Task: estimate the r2SCAN with spin–orbit coupling result for Cs2UO2Se2 (space group C2/m).
Answer: r2SCAN band gap with spin-orbit coupling 1.11 eV